Simulation summary

crystal; space group; system; theory; remark; result
cubic perovskite strontium titanate; -; vanadium substituting for titanium; DD-RSH-CAM; "a charge may not be stable; less sure for a partly filled d or f shell; this method missed its lab check"; "(0/-1) thermodynamic transition level above the valence band edge 2.43 eV; (0/-1) thermodynamic transition level below the conduction band edge 1.84 eV"
ordered Hf₀.₅Zr₀.₅O₂; P1̄, #2; point defect Pt_Hf, alloy with ordered site occupancies; G0W0 from r2SCAN + r2SCAN relaxation energies; "spin-orbit coupling matters here, and is left out; less sure for a partly filled d or f shell; the host's gap may be too narrow; not converged with the cell's size; not checked against measurements"; "(+1/0) thermodynamic transition level above the valence band edge 0.67 eV; (0/-2) thermodynamic transition level above the valence band edge 2.97 eV; (-2/-4) thermodynamic transition level above the valence band edge 4.78 eV"
c-silicon; -; Crᵢ-Zn_Si, M_tot = 4 μ_B at q = 0, M_tot = 5 μ_B at q = -1; HISS; this method missed its lab check; "(0/-1) thermodynamic transition level above the valence band edge 1.05 eV; (0/-1) thermodynamic transition level below the conduction band edge 0.38 eV"
wurtzite cadmium sulfide; -; point defect Gd_Cd; HSE06 + a hydrogenic model with r2SCAN's band mass; "this method missed its lab check; 4f levels left out"; "(+1/0) thermodynamic transition level above the valence band edge 2.20 eV; (+1/0) thermodynamic transition level below the conduction band edge 0.03 eV"
C on an outer site of N in free-standing monolayer WSi2N4; -; -; dielectric-dependent range-separated hybrid r2SCAN; "a shallow level, mostly set by the cell's size; depends on the cell's size; such values missed their lab check"; "(0/-1) thermodynamic transition level above the valence band edge 0.81 eV; (0/-1) thermodynamic transition level below the conduction band edge 2.45 eV; (0/-1) charge transition level relative to the vacuum level -4.98 eV"
corundum (alumina); -; Hᵢ-Ga_Al, M_tot = 0 μ_B at q = -1, M_tot = 1 μ_B at q = -2; HSE06; -; "(-1/-2) thermodynamic transition level above the valence band edge 7.85 eV; (-1/-2) thermodynamic transition level below the conduction band edge 0.27 eV"
beta-silicon nitride; -; V_N-P_Si, N site with 3 Si ligands, mean bond length 1.74 Å, net spin moment 0 μB when the charge is -2 and 1 μB when it is -3; HSE06; it has rearranged away from the named sites; "(-2/-3) thermodynamic transition level above the valence band edge 4.11 eV; (-2/-3) thermodynamic transition level below the conduction band edge 1.66 eV"
GaAl3P4; P-43m; Ru on Al's site, an ordered alloy; r2SCAN with HSE06 band edges; less sure for a partly filled d or f shell; "(+1/0) thermodynamic transition level above the valence band edge 1.16 eV; (+1/0) thermodynamic transition level below the conduction band edge 1.14 eV; (0/-1) thermodynamic transition level above the valence band edge 1.83 eV; (0/-1) thermodynamic transition level below the conduction band edge 0.47 eV"
rutile SnO2; P42/mnm; vacancy of Sn, net spin 1 μB at charge -1 and 2 μB at charge -2, in a metastable form at charge -1; DD-r2SCAN; "may be a broken-symmetry spin state; one charge is never the lowest (negative U)"; "(-1/-2) thermodynamic transition level above the valence band edge 2.34 eV; (-1/-2) thermodynamic transition level below the conduction band edge 1.65 eV"
triclinic ordered GeSe₀.₇₅S₀.₂₅; P1̄, #2; point defect Cu_Ge, ordered alloy, Wyckoff position 2i with 1 S and 2 Se neighbors at an average distance of 2.53 Å; HSE06; "may be too deep; less sure for a partly filled d or f shell; this method missed its lab check"; (0/-1) thermodynamic transition level above the valence band edge 0.09 eV
bixbyite indium oxide; -; V_O-V_In, In site with 6 O ligands, mean bond length 2.19 Å, net spin moment 1 μB when the charge is 0 and 0 μB when it is -1; DD-r2SCAN; one charge is never the lowest (negative U); "(0/-1) thermodynamic transition level above the valence band edge 1.99 eV; (0/-1) thermodynamic transition level below the conduction band edge 1.53 eV"
cubic ordered Mg₀.₁₂₅Zn₀.₈₇₅Se; F4̄3m, #216; point defect Sb_Zn, ordered-alloy cell, site 4b, Se coordination number 4, mean interatomic distance to these Se atoms 2.47 Å; G0W0 from r2SCAN + r2SCAN relaxation energies; "a charge may not be stable; the host's gap may be too narrow; not converged with the cell's size; not checked against measurements"; (0/-1) thermodynamic transition level above the valence band edge 2.60 eV
hexagonal La2O3; P-3m1; Au on La's site; DD-RSH-CAM; "spin-orbit coupling matters here, and is left out; less sure for a partly filled d or f shell; r2SCAN misplaces the host's 4f levels; the host's gap may be too wide"; "(0/-2) thermodynamic transition level above the valence band edge 2.82 eV; (0/-2) thermodynamic transition level below the conduction band edge 3.41 eV; (-2/-4) thermodynamic transition level above the valence band edge 4.60 eV; (-2/-4) thermodynamic transition level below the conduction band edge 1.63 eV"
magnesium aluminate spinel; Fd3̄m, #227; point defect Ba_Al; r2SCAN with HSE06 band edges + a polaron self-interaction correction; "the host's gap may be too narrow; this method missed its lab check"; "(0/-1) thermodynamic transition level above the valence band edge 2.27 eV; (0/-1) thermodynamic transition level below the conduction band edge 4.91 eV"
sinoite (disilicon dinitride oxide); -; N_O-N_O, most stable configuration of each charge state; HSE06; not checked against measurements; "(+2/+1) thermodynamic transition level above the valence band edge 0.21 eV; rate of change with pressure of ET − EV for the (+2/+1) level -7 meV/GPa; pressure dependence of the (+2/+1) level depth below EC, d(EC − ET)/dP 65 meV/GPa"
substitutional Si on the Sn site in a freestanding puckered SnSe monolayer; -; -; r2SCAN+rVV10; "an unsure charge correction; such values missed their lab check"; "(+2/0) thermodynamic transition level above the valence band edge 0.12 eV; (+2/0) thermodynamic transition level below the conduction band edge 1.26 eV; (+2/0) charge transition level relative to the vacuum level -4.53 eV"
monoclinic ordered Ga₀.₁₂₅Al₀.₈₇₅N; Cm, #8; point defect Nb_Al, ordered-alloy cell, site 4b, N coordination number 4, mean interatomic distance to these N atoms 1.89 Å; r2SCAN with HSE06 band edges; "less sure for a partly filled d or f shell; the host's gap may be too narrow"; "(+2/+1) thermodynamic transition level above the valence band edge 2.86 eV; (+2/+1) thermodynamic transition level below the conduction band edge 2.37 eV; (+1/0) thermodynamic transition level above the valence band edge 3.60 eV; (+1/0) thermodynamic transition level below the conduction band edge 1.62 eV"
wurtzite zinc oxide; -; V_Zn-Cu_Zn, net spin moment: 2 μB for charge -1, 1 μB for charge -2, metastable defect configuration for charge -1; r2SCAN; this method missed its lab check; "(-1/-2) thermodynamic transition level above the valence band edge 0.85 eV; (-1/-2) thermodynamic transition level below the conduction band edge 0.41 eV"
Al2SbAs; P-4m2; interstitial Cr, an ordered alloy; DD-RSH-CAM; "a lower state may be missing; spin-orbit coupling matters here, and is left out; less sure for a partly filled d or f shell; a charge may not be stable; this method missed its lab check"; "(+2/+1) thermodynamic transition level above the valence band edge 0.25 eV; (+2/+1) thermodynamic transition level below the conduction band edge 1.17 eV"
cubic ordered Mg₀.₇₅Cd₀.₂₅Te; P4̄3m, #215; point defect I_Te, alloy with ordered site occupancies; DD-RSH-CAM; "spin-orbit coupling matters here, and is left out; this method missed its lab check"; "(+1/-1) thermodynamic transition level above the valence band edge 3.02 eV; (+1/-1) thermodynamic transition level below the conduction band edge 0.34 eV"
amorphous LaAlO₃ with one added Ti atom; -; averaged over the lowest-energy site in each cell; PBEsol on r2SCAN geometries; "not checked against measurements; a learned potential made the glass; charge or spin leaves the guest in some cells; inside a band"; (+1/0) thermodynamic transition level above the valence band edge 3.77 eV
wurtzite aluminum nitride; -; V_N-Ge_Al, net spin moment: 0 μB for charge 0, 1 μB for charge -1, metastable defect configuration for charge 0; DD-r2SCAN; one charge is never the lowest (negative U); "(0/-1) thermodynamic transition level above the valence band edge 5.22 eV; (0/-1) thermodynamic transition level below the conduction band edge 1.43 eV"
Zn2SnO4; P4122; Gd on Sn's site; HSE06; "the host's gap may be too narrow; not checked against measurements; 4f levels left out"; "(+1/-1) thermodynamic transition level above the valence band edge 0.78 eV; (+1/-1) thermodynamic transition level below the conduction band edge 2.53 eV"
monoclinic zirconia; -; point defect Pd_Zr, M_tot = 1 μ_B at q = +1, M_tot = 0 μ_B at q = 0; DD-r2SCAN; "the same atoms are lower as another defect; the host itself traps this carrier about as well"; "(+1/0) thermodynamic transition level above the valence band edge 1.06 eV; (+1/0) thermodynamic transition level below the conduction band edge 4.95 eV"